1. glassy InGaZnO$_{4}$, O atom (neighbours Ga at 1.95 Å (which has 5 O), Zn at 2.01 Å (5 O), Zn at 2.06 Å (3 O), Zn at 2.07 Å (4 O), In at 2.42 Å (6 O); 2.46 Å from the defect) at an O vacancy holding two H (charge +1; as two H on metals; the missing O was bonded to 1 Ga and 3 Zn; nearest metals Zn at 1.8 Å, Zn at 1.9 Å, Zn at 2.6 Å, Ga at 3.1 Å and In at 3.4 Å): r²SCAN (remark: a learned potential made the glass; the structure isn't a minimum in HSE06; this form is never the stable one in HSE06) ¹⁷O a$_{iso}$ -33.2 MHz, principal ¹⁷O HFCC (smallest in magnitude) -12.4 MHz, ¹⁷O hyperfine principal value (intermediate in magnitude) -12.8 MHz, ¹⁷O hyperfine coupling A$_{zz}$ (largest-magnitude principal value) -74.5 MHz